NSnY2 (space group #166) was studied in LDA, where its volume equals 19.7 Å³/atom.

Rb4AlGa3Si2Ge2 (space group Imm2) (+1.6% uniaxial strain along [001]) was studied in WC (remark: doubtful: the gap is so narrow that the bands may be crossed or inverted), where its calculated band gap equals 0.07 eV.

Within PBEsol, Pd3Sn (space group Pmmn) is found to have a calculated band gap of 0.00 eV.

CrIn2O8Sb (space group #65) (on the lattice of MoIn2SbO8) was studied in M06-SX, where its largest spin moment on one atom equals 1.635 μB.

Within HLE17, GeMgSe2 (space group #164) is found to have a hole mass (harmonic mean over directions) of 0.998 m_e.

As measured, Pd2Si (P-62m) has a band gap of 0 eV (a metal, no gap). palladosilicide (dipalladium silicide) was studied in BEEF-vdW, where its calculated band gap equals 0.00 eV.

Within HSE12, fcc copper (+0.5% biaxial strain in the (110) plane) is found to have a density of states within about 0.2 eV of the Fermi level of 0.209 states/eV per atom and a mean Fermi velocity of 15.57 10⁵ m/s.

Within HISS, C3Cd3Se (space group #187) is found to have a volume of 16.4 Å³/atom.

AsCl3FRb (space group #1) (-1.5% biaxial strain in the (001) plane) was studied in SevenNet-l3i5 (machine-learned potential) (remark: doubtful: it relaxed to a cell whose proportions differ from the given one's by over 8%), where its volume equals 31.0 Å³/atom.

AsBrMgSe2 (space group #12) was studied in M06-SX, where its calculated band gap equals 2.14 eV.

Hg2SSe4TeZn4 (space group #5) (+3.6% shear strain between [100] and [010]) was studied in DD-r2SCANH, where its calculated band gap equals 1.40 eV.

BeSTeZn (space group #8) was studied in r2SCAN, where its volume equals 20.8 Å³/atom.

Within PBEsol, HfNTa (space group #65) (on the lattice of HfZrN) is found to have a density of states within about 0.2 eV of the Fermi level of 0.537 states/eV per atom, a Drude plasma energy (mean over directions) of 4.486 eV and a resistivity times mean free path, ρλ (mean over directions) of 11.97 10⁻¹⁶ Ω m².

Within BEEF-vdW, MoPtS2Se2 (space group #187) (remark: doubtful: it relaxed to a cell whose proportions differ from the given one's by over 8%) is found to have a calculated band gap of 0.00 eV.

Within BLYP, MgSeO4 (magnesium selenate) (space group #82) is found to have a volume of 19.1 Å³/atom.

ZrMoGe2Sb2 (space group P4mm) was studied in optB86b-vdW, where its volume equals 19.6 Å³/atom.

Within PBEsol, CrNi5 (space group #123) is found to have a net magnetic moment of 0.35 μB/atom.

Au8HfScZn2 (space group #2) was studied in PET-OMat-S (machine-learned potential), where its volume equals 17.9 Å³/atom.

GaMnO8P2 (space group #5) was studied in PBEsol, where its lowest optical phonon at the zone centre (negative if imaginary) equals 80.33 cm⁻¹.

Within MACE-MPA-0 (machine-learned potential), Hf2CrMn3 (space group R-3m) (+1.5% uniaxial strain along [1-100]) is found to have a lowest optical phonon at the zone centre (negative if imaginary) of 127.8 cm⁻¹.

Within HSE06, Ag3AuLa2 (space group #25) (at 4 GPa) is found to have a density of states within about 0.2 eV of the Fermi level of 0.658 states/eV per atom.

AlAsGaIn2Sb3 (space group #8) was studied in PBEsol, where its formation energy equals -0.13 eV/atom.

Within HSEsol, Fe2GaNi (space group #216) is found to have a lowest optical phonon at the zone centre (negative if imaginary) of 211.1 cm⁻¹.

Hf2Mo3Ta (space group #99) was studied in LDA (remark: doubtful: it includes the strain energy of another functional's geometry), where its formation energy equals -0.11 eV/atom.